We ran MACE-MPA-0 (machine-learned potential) on CsRb3Mn2Sb4 (space group Amm2) and found that its Voigt–Reuss–Hill shear modulus is 9.46 GPa, its modulus of elasticity (Hill average) is 23.83 GPa, its VRH Poisson's ratio is 0.260, its polycrystalline longitudinal elastic wave velocity v$_l$ is 2.596 km/s, its S-wave velocity of the polycrystalline material is 1.478 km/s and its Debye temperature from elastic constants is 145.7 K.

When Cs$_2$HfF$_4$Br$_2$ (space group No. 12) (+1% biaxial strain in the (001) plane) is calculated with DFT-r2SCAN, the total energy per atom referenced to zero strain is 0.135 meV per atom and the mean in-plane stress (negative in compression) is 0.245 GPa.